First-principles data

- InGaZnO4 (amorphous, low density, 5.53 g/cm³), O atom (bonded to 2 Ga and 1 Zn at 1.84 to 1.89 Å), defect-free, quenched sample 7: LAK on r2SCAN geometries (remark: such values missed their lab check; a learned potential made the glass) ¹⁷O NMR quadrupolar coupling parameter C_Q 4.89 MHz